- CaMn4S8 in R-3m: r2SCAN meta-GGA magnetisation 0.19 T, spin polarisation at Fermi level 11 %
- Hf₄AuGa₃ in Pmm2: r2SCAN meta-GGA permittivity at 633 nm (ε1) -2.5, permittivity at 633 nm (ε2) 15
- CrSn₃(PO₄)₆ in R3: r2SCAN meta-GGA distance to the next valence band 0.00 eV
- IrPd₂Al₂ in Cmmm: r2SCAN meta-GGA mean Bader charge (Ir) -2.37 e, mean Bader charge (Pd) -0.99 e, mean Bader charge (Al) 2.18 e
- Pd7Pt2Bi2 in Imm2: r2SCAN meta-GGA reflectance (450 nm) 61 %, reflectance (550 nm) 64 %, reflectance (633 nm) 66 %, reflectance (650 nm) 67 %
- hexagonal Na₃Sb in P6₃/mmc: r2SCAN+rVV10 bulk modulus 22 GPa
- C₄H₇CuNO₅ in P2₁/c: r2SCAN+rVV10 other spins edge below the valence band top 0.04 eV, other spins edge above the conduction band bottom 2.63 eV
- Ti4Te5S in C2/m: r2SCAN meta-GGA mean Bader basin volume (Ti) 10.9 Å³, mean Bader basin volume (Te) 34.0 Å³, mean Bader basin volume (S) 21.6 Å³
- Y3O in P6322: r2SCAN meta-GGA nearest neighbours (Y–O) 2.46 Å
- TiTaSb in I4/mmm, recoil-free γ-ray resonance absorption by antimony-121: r2SCAN meta-GGA isomer shift against InSb (Sb) 2.35 mm/s, quadrupole coupling (Sb) 0.96 mm/s, field gradient Vzz (Sb) -2.19 ×10²¹ V/m², field gradient's asymmetry (Sb) 0.08
- PbP₆N₁₂H₄ in Fmm2: r2SCAN meta-GGA nearest neighbours (N–H) 1.02 Å, nearest neighbours (P–N) 1.59 Å, nearest neighbours (Pb–N) 2.67 Å
- Fr₄Rb₃F₈ in C2/m: r2SCAN meta-GGA magnetisation 0.028 T, spin polarisation at Fermi level -86 %